Computed values

r²SCAN run on amorphous 1:1:2 indium-gallium-zinc oxide, O atom (bonded to 2 In and 1 Zn; 3.62 Å from the defect) at an O vacancy (charge +2; the missing O was bonded to 2 In and 2 Zn; nearest metals Zn at 2.3 Å, In at 2.3 Å, In at 2.3 Å, Zn at 2.8 Å and Zn at 3.2 Å) (remark: not checked against measurements; a learned potential made the glass; without the cell's charged background, about 0.2 eV higher per unit of positive charge; with the core hole its sign may differ) finished: initial-state O 1s core-level binding energy shift relative to the O average in the defect-free film = -0.35 eV, initial-state ΔBE(O 1s) vs. the same atom without the defect = 0.24 eV
r²SCAN run on amorphous In-Ga-Zn oxide (In:Ga:Zn = 4:1:1), O atom (bonded to 3 In; to 3 In and 1 Zn without the defect; 2.77 Å from the defect) at two interstitial H from a split H2 (charge 0; as one H on metal and a hydroxyl; the metals nearest to either H are In at 1.8 Å, In at 2.6 Å, In at 2.6 Å, In at 2.6 Å and In at 2.7 Å) (remark: not checked against measurements; a learned potential made the glass; with the core hole its sign may differ) finished: initial-state O 1s core-level binding energy shift relative to the O average in the defect-free film = -0.36 eV, initial-state ΔBE(O 1s) vs. the same atom without the defect = -0.18 eV
r²SCAN run on a-InZnO (In:Zn = 1:2), O atom (bonded to 3 In and 1 Zn; 3.20 Å from the defect) at an O vacancy (charge +2; the missing O was bonded to 1 In and 3 Zn; nearest metals Zn at 1.6 Å, Zn at 2.2 Å, Zn at 2.2 Å, In at 3.2 Å and In at 3.3 Å) (remark: not checked against measurements; a learned potential made the glass; includes a lasting rearrangement of the glass; without the cell's charged background, about 0.2 eV higher per unit of positive charge; with the core hole its sign may differ) finished: initial-state O 1s core-level binding energy shift relative to the O average in the defect-free film = 0.07 eV, initial-state ΔBE(O 1s) vs. the same atom without the defect = -0.15 eV
r²SCAN run on amorphous Ga-Zn oxide (Ga:Zn = 5:1), O atom (bonded to 3 Ga; 3.43 Å from the defect) at an O vacancy (charge +2; the missing O was bonded to 3 Ga; nearest metals Ga at 1.8 Å, Ga at 2.0 Å, Ga at 2.4 Å, Ga at 3.2 Å and Ga at 3.2 Å) (remark: not checked against measurements; a learned potential made the glass; without the cell's charged background, about 0.2 eV higher per unit of positive charge; with the core hole its sign may differ) finished: initial-state O 1s core-level binding energy shift relative to the O average in the defect-free film = -0.37 eV, initial-state ΔBE(O 1s) vs. the same atom without the defect = -0.35 eV
r²SCAN run on a-GaZnO (Ga:Zn = 1:1), O atom (bonded to 1 Ga and 3 Zn; 3.27 Å from the defect) at an O vacancy (charge 0; the missing O was bonded to 1 Ga and 2 Zn; nearest metals Zn at 1.4 Å, Ga at 1.7 Å, Zn at 1.9 Å, Ga at 3.1 Å and Ga at 3.4 Å) (remark: not checked against measurements; a learned potential made the glass; with the core hole its sign may differ) finished: initial-state O 1s core-level binding energy shift relative to the O average in the defect-free film = 0.38 eV, initial-state ΔBE(O 1s) vs. the same atom without the defect = -0.23 eV
r²SCAN run on amorphous In-Ga oxide (In:Ga = 2:1), O atom (bonded to 4 In; 3.06 Å from the defect) at interstitial H (charge -1; as a hydroxyl; nearest metals In at 2.6 Å, In at 2.6 Å, In at 2.8 Å, In at 2.9 Å and In at 3.3 Å) (remark: not checked against measurements; a learned potential made the glass; metals trap two of the electrons, and in HSE06 such forms are almost never as stable as charge +1; without the cell's charged background, about 0.2 eV higher per unit of positive charge; with the core hole its sign may differ) finished: initial-state O 1s core-level binding energy shift relative to the O average in the defect-free film = 0.04 eV, initial-state ΔBE(O 1s) vs. the same atom without the defect = 0.14 eV
r²SCAN run on amorphous In-Zn oxide (In:Zn = 5:1), O atom (bonded to 4 In; 3.60 Å from the defect) at an O vacancy (charge +2; the missing O was bonded to 2 In and 1 Zn; nearest metals Zn at 2.3 Å, In at 2.5 Å, In at 2.9 Å, Zn at 3.2 Å and In at 3.2 Å) (remark: not checked against measurements; a learned potential made the glass; without the cell's charged background, about 0.2 eV higher per unit of positive charge; with the core hole its sign may differ) finished: initial-state O 1s core-level binding energy shift relative to the O average in the defect-free film = 0.23 eV, initial-state ΔBE(O 1s) vs. the same atom without the defect = -0.07 eV
r²SCAN run on amorphous In-Zn oxide (In:Zn = 2:1), O atom (bonded to 2 In and 2 Zn; 3.70 Å from the defect) at interstitial H (charge +1; as a hydroxyl; nearest metals Zn at 2.4 Å, Zn at 2.5 Å, In at 2.6 Å, Zn at 2.6 Å and Zn at 3.0 Å) (remark: not checked against measurements; a learned potential made the glass; without the cell's charged background, about 0.2 eV higher per unit of positive charge; with the core hole its sign may differ) finished: initial-state O 1s core-level binding energy shift relative to the O average in the defect-free film = 0.38 eV, initial-state ΔBE(O 1s) vs. the same atom without the defect = 0.27 eV
r²SCAN run on amorphous 1:4:1 indium-gallium-zinc oxide, O atom (bonded to 1 In and 3 Ga; 2.42 Å from the defect) at interstitial H (charge -1; as a hydroxyl; nearest metals Ga at 2.3 Å, Zn at 2.6 Å, Ga at 2.6 Å, In at 2.8 Å and Zn at 2.9 Å) (remark: not checked against measurements; a learned potential made the glass; metals trap two of the electrons, and in HSE06 such forms are almost never as stable as charge +1; includes a lasting rearrangement of the glass; without the cell's charged background, about 0.2 eV higher per unit of positive charge; with the core hole its sign may differ) finished: initial-state O 1s core-level binding energy shift relative to the O average in the defect-free film = 0.29 eV, initial-state ΔBE(O 1s) vs. the same atom without the defect = -0.39 eV
r²SCAN run on amorphous In-Ga-Zn oxide (In:Ga:Zn = 2:1:3), O atom (bonded to 3 Zn; 3.04 Å from the defect) at interstitial H (charge -1; as a hydroxyl; nearest metals Zn at 2.1 Å, Zn at 2.3 Å, Zn at 2.4 Å, In at 2.5 Å and In at 2.7 Å) (remark: not checked against measurements; a learned potential made the glass; the structure isn't a minimum in HSE06; metals trap two of the electrons, and in HSE06 such forms are almost never as stable as charge +1; includes a lasting rearrangement of the glass; without the cell's charged background, about 0.2 eV higher per unit of positive charge; with the core hole its sign may differ) finished: initial-state O 1s core-level binding energy shift relative to the O average in the defect-free film = -0.52 eV, initial-state ΔBE(O 1s) vs. the same atom without the defect = 0.06 eV
r²SCAN run on amorphous 1:3:6 indium-gallium-zinc oxide, O atom (bonded to 1 Ga and 2 Zn; to 1 In, 1 Ga and 1 Zn without the defect; 2.59 Å from the defect) at an O vacancy (charge +2; the missing O was bonded to 1 In and 3 Zn; nearest metals Zn at 2.0 Å, Zn at 2.0 Å, In at 2.4 Å, Zn at 2.5 Å and Zn at 2.9 Å) (remark: not checked against measurements; a learned potential made the glass; without the cell's charged background, about 0.2 eV higher per unit of positive charge; with the core hole its sign may differ) finished: initial-state O 1s core-level binding energy shift relative to the O average in the defect-free film = -0.09 eV, initial-state ΔBE(O 1s) vs. the same atom without the defect = 0.27 eV
r²SCAN run on Ga2O3 in the amorphous phase, O atom (bonded to 3 Ga; 3.24 Å from the defect) at an O vacancy holding one H (charge +1; as H on metal; the missing O was bonded to 3 Ga; nearest metals Ga at 1.6 Å, Ga at 2.8 Å, Ga at 3.0 Å, Ga at 3.1 Å and Ga at 3.3 Å) (remark: not checked against measurements; a learned potential made the glass; without the cell's charged background, about 0.2 eV higher per unit of positive charge; with the core hole its sign may differ) finished: initial-state O 1s core-level binding energy shift relative to the O average in the defect-free film = -0.05 eV, initial-state ΔBE(O 1s) vs. the same atom without the defect = 0.15 eV